DFT results

According to r2SCAN, Sc3Pt2Ga9 (Immm) has a Sc 3d contribution to N(EF) in states per eV per Sc atom of 0.69, a Pt 5d contribution to N(EF) in states per eV per Pt atom of 0.17, a Ga 4s contribution to N(EF) in states per eV per Ga atom of 0.038 and a Ga 4p contribution to N(EF) in states per eV per Ga atom of 0.16.
According to r2SCAN, Zr4Rh3Ge (Pm) has a Zr 4d contribution to N(EF) in states per eV per Zr atom of 0.72, a Rh 4d contribution to N(EF) in states per eV per Rh atom of 0.21, a Ge 4s contribution to N(EF) in states per eV per Ge atom of 0.025 and a Ge 4p contribution to N(EF) in states per eV per Ge atom of 0.23.
At the r2SCAN level, Rh2CrSb (I4/mmm) shows a Rh 4d contribution to N(EF) in states per eV per Rh atom of 0.63, a Cr 3d contribution to N(EF) in states per eV per Cr atom of 0.79, a Sb 5s contribution to N(EF) in states per eV per Sb atom of 0.007 and a Sb 5p contribution to N(EF) in states per eV per Sb atom of 0.12.
At the r2SCAN level, Hf4NbIr3 (I4/mmm) shows a Hf 5d contribution to N(EF) in states per eV per Hf atom of 0.24, a Nb 4d contribution to N(EF) in states per eV per Nb atom of 1.13 and an Ir 5d contribution to N(EF) in states per eV per Ir atom of 0.27.
According to r2SCAN, LaRu2Ga2 (I4/mmm) has a La 5d contribution to N(EF) in states per eV per La atom of 0.25, a La 4f contribution to N(EF) in states per eV per La atom of 0.082, a Ru 4d contribution to N(EF) in states per eV per Ru atom of 1.02, a Ga 4s contribution to N(EF) in states per eV per Ga atom of 0.026 and a Ga 4p contribution to N(EF) in states per eV per Ga atom of 0.41.
At the r²SCAN+U level, MgCo4P12O36 (P1) shows a Co 3d contribution to N(EF) in states per eV per Co atom of 2.70, a P 3p contribution to N(EF) in states per eV per P atom of 0.013 and an O 2p contribution to N(EF) in states per eV per O atom of 0.085.
According to r2SCAN, YMgIn (P63/mmc) has an Y 4d contribution to N(EF) in states per eV per Y atom of 0.35, an In 5s contribution to N(EF) in states per eV per In atom of 0.003 and an In 5p contribution to N(EF) in states per eV per In atom of 0.13.
According to r2SCAN, TmFe2Ge2 (I4/mmm) has a Tm 5d contribution to N(EF) in states per eV per Tm atom of 0.34, a Fe 3d contribution to N(EF) in states per eV per Fe atom of 0.40, a Ge 4s contribution to N(EF) in states per eV per Ge atom of 0.016 and a Ge 4p contribution to N(EF) in states per eV per Ge atom of 0.15.
According to r2SCAN, Sr7Al13 (P-3m1) has a Sr 4d contribution to N(EF) in states per eV per Sr atom of 0.45 and an Al 3p contribution to N(EF) in states per eV per Al atom of 0.32.
According to r2SCAN, MgRh5Al4 (P4/mmm) has a Rh 4d contribution to N(EF) in states per eV per Rh atom of 0.18 and an Al 3p contribution to N(EF) in states per eV per Al atom of 0.090.
According to r2SCAN, Ca2Au3Si (Cm) has a Ca 3d contribution to N(EF) in states per eV per Ca atom of 0.31, an Au 5d contribution to N(EF) in states per eV per Au atom of 0.075 and a Si 3p contribution to N(EF) in states per eV per Si atom of 0.64.
At the r2SCAN level, NiAs-type IrSn shows an Ir 5d contribution to N(EF) in states per eV per Ir atom of 0.40, a Sn 5s contribution to N(EF) in states per eV per Sn atom of 0.052 and a Sn 5p contribution to N(EF) in states per eV per Sn atom of 0.23.